Simulation summary

When an O atom (neighbours Zn at 1.92 Å (which has 4 O), Ga at 1.92 Å (4 O), Ga at 1.94 Å (4 O), Zn at 2.40 Å (4 O); 2.75 Å from the defect) at an O vacancy holding one H (charge +1; as H on metal; the missing O was bonded to 2 In and 2 Zn; nearest metals In at 2.0 Å, Zn at 2.2 Å, In at 2.2 Å, Zn at 2.3 Å and Ga at 3.4 Å) in amorphous InGaZnO4 of low density (5.24 g/cm³) is calculated with LAK ΔSCF on r2SCAN geometries (remark: not checked against measurements; a learned potential made the glass; without the cell's charged background, about 0.2 eV higher per unit of positive charge), the core-level O 1s binding-energy shift (relative to its element's mean in the defect-free film) is 0.72 eV.